Simulation summary

HSE06 hybrid DFT gives Tl3AsS4 in I-43m a calculated electronic band gap of 1.96 eV. When Tl3AsS4 (Pnma) is measured, the band gap is 1.8 eV. r2SCAN+rVV10 predicts that TlCdBr3 in Pnma has a valence-band-edge weight projected onto thallium s orbitals of 27 %. DFT (PBE) predicts that tetragonal NiSc₆Si₂ in I4/mcm has a net spin moment of 0.00 Bohr magnetons per atom. DFT (PBE) gives cubic Laves phase Mn₂Zr (no spin) a mass per unit volume of 7.81 g/cc, an atomization energy per atom of 4.82 eV per atom and a DOS at the Fermi level of 2.12 per eV per atom.